{"formula": "purple plague (AuAl₂)", "sg": "Fm-3m, cubic", "case": "+1.6% uniaxial strain along [001]", "xc": "PBE+D3(BJ)", "density of electronic states g(E) within roughly 0.2 eV on either side of the Fermi level [states/eV per atom]": 0.302, "average electron speed at the Fermi level [10⁵ m/s]": 10.85, "strain energy Es [meV atom⁻¹]": 0.872, "axial stress under uniaxial loading (tensile positive) [GPa]": 1.036}
{"formula": "ZrGeO₄", "sg": "I-4m2, tetragonal", "xc": "DFT-LDA", "ΔHf [eV per atom]": -2.79}